When a pair of neutral Si and Co atoms in vacuum (sign convention: + for a positive Co end, state: lowest found) is calculated with scalar-relativistic r²SCAN, the μ(R = 0.2 Å) is -5.08 D, the μ(R = 0.25 Å) is -2.97 D, the μ(R = 0.3 Å) is -2.85 D, the μ(R = 0.35 Å) is -2.69 D, the μ(R = 0.4 Å) is -0.19 D and the μ(R = 0.45 Å) is 1.46 D. We ran HSE06 on Re on Ga's site in InGaZnO4 in P2/m (with its cations ordered, net spin 1 μB at charge +3 and 2 μB at charge +2) (remark: such barriers missed their lab check, and real ones can be far lower) and found that its E$_{b}$,n (classical, CC diagram, q = +3 before capture) is 0.16 eV, its Marcus electron-capture barrier, q = +3 is 0.18 eV and its activation barrier for capture of a hole at charge +2, Marcus model is 0.01 eV. When rutile-type TiO$_{2}$ with 2 substitutional Pb on the Ti sublattice and 2 vacancies on the O sublattice per 8-formula-unit cell (stress-free monoclinic cell (Cm), most stable ordering examined, axes of the rutile prototype with a ≤ b, constant-strain values for one domain at 0 K) is calculated with PBEsol (remark: the same calculation in r2SCAN+rVV10 missed its lab check; the rutile cell is probably only metastable; the rutile cell is partly reconstructed; the cell is polar, so this may be a frozen ferroelectric's response; undoped rutile TiO2 comes out much too soft), the mean static dielectric constant ε$_{0}$ is 56.0, the static k-value in the a direction is 63.4, the static κ along the b axis is 63.4 and the static dielectric tensor component ε$_{cc}$ is 41.4. We ran one-shot HSE06 on r²SCAN+rVV10 orbitals and geometries on a slab model of the orthorhombic Pca21 ZrO$_{2}$ (011) surface (free-standing, 8 cation layers) (polar c axis, 1 O replaced by N on the positive surface and 1 by F on the negative surface per 38 Å² cell) (remark: not checked against measurements; the k-mesh can miss a band edge) and found that its ionization energy at the positive polar face is 6.79 eV, its ionization energy (IE) at the face with negative polarization charge is 6.81 eV, its P+ surface electron affinity is 1.79 eV, its EA (negative polar face) is 1.82 eV and its calculated energy gap (counting any surface states) is 4.99 eV. We ran r²SCAN on an In atom (bonded to 6 O; 3.75 Å from the defect) at an O vacancy holding two H (charge 0; as two H on metals; the missing O was bonded to 3 In and 1 Ga; nearest metals Ga at 1.9 Å, In at 2.2 Å, In at 2.3 Å, In at 2.5 Å and In at 3.4 Å) in amorphous In-Ga-O with In:Ga = 2:1 (remark: such values missed their lab check, which had only other elements; a learned potential made the glass) and found that its ¹¹⁵In nuclear quadrupole coupling constant (C_Q) is 127 MHz and its electric-field-gradient (EFG) asymmetry η is 0.15. We ran CCSD(T)//ωB97X-D3(BJ) on the gas-phase dissociation iPr-fmd → (CH3)2CHNCNCH(CH3)2 + H (parent molecule: the neutral radical of the N,N'-diisopropylformamidinato ligand) (remark: not checked against measurements) and found that its 0 K bond dissociation energy is 1.44 eV. We ran rev-vdW-DF2//r²SCAN+rVV10 on the reaction Mo(NtBu)2(NMe2)2 → Mo(NtBu)2(NMe2)* + NMe2* (Mo(NtBu)2(NMe2)2 = bis(tert-butylimido)bis(dimethylamido)molybdenum) at a full inhibitor layer of butanal (bound by butanal → C4H7O* + ½ H2; 5.9 per nm²) on bare Mo(110) (1.54 nm² cell) (remark: not checked against measurements; a structure isn't fully relaxed; from a constrained structure, not a true saddle) and found that its apparent activation energy relative to the separated reactants is 4.79 eV, its ΔE‡ (from the adsorbed state) is 5.40 eV and its increase in TS energy caused by the inhibitor, relative to the uninhibited surface, each at its best site is 8.81 eV. We ran LC-ωPBE-D3(BJ)/SMD//B3LYP-D4 with no outer waters on the aqueous conversion of [TiOCl2(OH)(H2O)2]⁻ (distorted octahedral, singlet) to [TiOCl2(OH)(H2O)]⁻ (square pyramidal, singlet) (liquid water as the balancing species) (remark: not checked against measurements) and found that its standard Gibbs energy change at 25 °C is -6.1 kJ mol⁻¹. We ran r²SCAN+rVV10 on Sr-doped monoclinic Hf$_{0.5}$Zr$_{0.5}$O$_{2}$ (P21/c) with Sr on 3.12% of cation sites and charge-compensating vacancies on 1.56% of O sites (in-plane cell vectors of the polar phase's (001) plane scaled by +3% biaxial strain, own orientation of lowest energy, one special quasi-random Zr$_{16}$Hf$_{15}$SrO$_{63}$ cell) (remark: not checked against measurements) and found that its shortest lattice parameter of the pseudocubic cell is 5.109 angstrom, its intermediate pseudocubic lattice parameter is 5.197 angstrom and its longest edge of the pseudocubic cell is 5.420 angstrom. We ran ωB97M-V//ωB97X-D3(BJ) on the gas-phase dissociation AlCl3(thf)⁺ → AlCl2(thf)⁺ + Cl (thf: tetrahydrofuran) (remark: not checked against measurements) and found that its energy change on dissociation at 0 K is 1.05 eV. When Co migration by the vacancy mechanism in TiN in Fm-3m (on Ti's site, paired with a vacancy of Ti) is calculated with optB86b-vdW on r²SCAN geometries (remark: not checked against measurements), the solute–vacancy binding enthalpy at 0 K (positive when the pair is bound) is 0.05 eV. When tetrakis(dimethylamido)hafnium adsorbed on a full inhibitor layer of butyl(dimethylamino)dimethylsilane (bound by SiMe2(nBu)(NMe2) + H* → SiC6H15* + C2H7N; 2.1 per nm²), less one molecule per cell, on amorphous SiO$_{2}$ with 4.1 OH per 100 Å² of surface (in-plane cell area 1.45 nm²) is calculated with transition-state theory on rev-vdW-DF2//r²SCAN+rVV10 (remark: not checked against measurements; one patch of a glass that a learned potential made; the slab has a lower form; with estimated vibrations), the molecular desorption activation energy from the local Arrhenius slope at 250 °C is 0.91 eV, the log10 of the molecular desorption rate constant in s⁻¹ at 150 °C is 8.3, the log10 of the molecular desorption rate constant in s⁻¹ at 250 °C is 10.4 and the log10 of the molecular desorption rate constant in s⁻¹ at 350 °C is 11.7. When an O atom (bonded to 2 In and 1 Ga at 1.87 to 2.48 Å) in amorphous phase of In-Ga-Zn-O with 1:3:2 cation stoichiometry (melt-quench model no. 1, without defects) is calculated with r²SCAN with semicore states (remark: such values missed their lab check; a learned potential made the glass), the ¹⁷O quadrupolar coupling constant C_Q is 5.06 MHz. When the gas-phase dissociation TiCpF⁺ → TiCp + F⁺ is calculated with ωB97M-V//ωB97X-D3(BJ) (remark: not checked against measurements; a ground state's spin is unsure), the energy change on dissociation at 0 K is 17.76 eV. We ran HSE06 ΔSCF on a Si atom (bonded to 4 O at 1.60 to 1.64 Å; 3.0 Å into the amorphous SiO2 from the Si0.75Ge0.25/SiO2 interface at the channel's upper face) in a stack of HfO$_{2}$/SiO$_{2}$/Si$_{0.75}$Ge$_{0.25}$(001) (channel strained to Si) (remark: atoms' shifts narrowly missed their lab check; one small model of the interface; the alloy is an ordered stand-in; the frozen core made Si's shifts 12% too large in test molecules; includes this model's interface dipole) and found that its core-level shift (CLS) of Si 2p from its mean binding energy at interior sites of the Si$_{0.75}$Ge$_{0.25}$ is 3.97 eV. We ran r²SCAN + T-matrix on the point defect $\mathrm{O_{i}}$ in wurtzite AlN in P6$_{3}$mc, no. 186 (defect charge +1, spin magnetic moment 1 μ$_{B}$) (remark: not checked against measurements; the defect's scattering is probably a little low; a weak resonance can come from the cell's size; leaves out scattering by the defect's spin or reorientation) and found that its ν$_{res}$ for phonon scattering is 5.7 THz. When solid Al(C3H9As)Cl3 (C3H9As has SMILES C[As](C)C) (molecular solid, P21/m, 2 f.u. per primitive cell, assumed isostructural with the gallium analogue) is calculated with rev-vdW-DF2 (remark: this method missed its lab check on differences between like compounds; melting and decomposition are ignored; this method overstates metal-organics' vapor pressures, on average over tenfold; this functional's sublimation energies depend on the pseudopotentials), the common logarithm of the equilibrium vapor pressure in Pa at 25 °C is -1.8, the common logarithm of the equilibrium vapor pressure in Pa at 50 °C is -0.4, the common logarithm of the equilibrium vapor pressure in Pa at 100 °C is 1.8, the common logarithm of the equilibrium vapor pressure in Pa at 150 °C is 3.4 and the solid–vapour equilibrium temperature at 1 Torr is 383 K. We ran scalar-relativistic PBE0 on a pair of neutral Ba and Pt atoms in vacuum (zero of energy at infinitely separated atoms, lowest electronic state obtained) (remark: not checked against measurements) and found that its energy relative to the separated atoms at R = 0.4 Å is 9081.5 eV, its energy relative to the separated atoms at R = 0.45 Å is 6345.3 eV, its energy relative to the separated atoms at R = 0.5 Å is 4588.0 eV, its energy relative to the separated atoms at R = 0.6 Å is 2546.5 eV, its energy relative to the separated atoms at R = 0.7 Å is 1466.1 eV and its energy relative to the separated atoms at R = 0.8 Å is 881.1 eV. We ran r²SCAN+rVV10//PBE0-D3(BJ) on the gas-phase reaction Al(CH3CH(CH2)CH3)2Br → Al(CH3CH(CH2)CH3)2 + Br (remark: not checked against measurements) and found that its heat of reaction, ΔH, at 298 K is 442.2 kJ mol⁻¹. When cleavage through a sheet of P on Al sites in the (111) plane of Al in Fm-3m (3.63 P per nm² or 1 per 4 primitive cells of the plane, neutral cell, cut between atomic planes 2.30 Å apart) is calculated with r²SCAN (remark: not checked against measurements), the change in unrelaxed cleavage energy per P atom with respect to the pristine crystal is -0.35 eV, the σ$_{max}$ of the rigid traction–separation curve is 11.7 GPa and the relative change in maximum cleavage stress compared with the pristine crystal is -13.8 %. We ran PBEsol on randomly placed B atoms on Si sites in WSi2 in I4/mmm (5.8 per 100 lattice sites, or 9% of the Si sites) and found that its density is 10.1 g cm⁻³ and its ΔV/V$_{0}$ vs. the defect-free crystal with equal site count (uncertainty ≥ 0.5 percentage points) is -2.4 %. When carbon diffusion from below toward the Ir(100) surface (1.7 × 10¹⁴ C atoms/cm², migration from the most favorable site 2.15–4.3 Å deep to the most favorable one no deeper than 2.15 Å) is calculated with RPBE + harmonic transition-state theory on rescaled rev-vdW-DF2 geometries and vibrations (remark: the real surface reconstructs, unlike this one), the log₁₀ rate constant (s⁻¹) at 200 °C is -6.0, the log₁₀ rate constant (s⁻¹) at 300 °C is -2.7 and the log₁₀ rate constant (s⁻¹) at 400 °C is -0.4. We ran RPBE on Ti substituting for Ni at the (110) twin boundary in MnP-type NiSi (1.47 solute atoms per nm²) (remark: not checked against measurements) and found that its lowest segregation energy relative to the same kind of site in bulk NiSi (negative if bound) is -0.66 eV. When the gas-phase dissociative electron attachment e⁻ + SnH(OMe)2 → SnH(OMe) + OCH3⁻ is calculated with ωB97M-V//ωB97X-D3(BJ) (remark: not checked against measurements), the 0 K thermochemical limit for the reaction is 0.24 eV.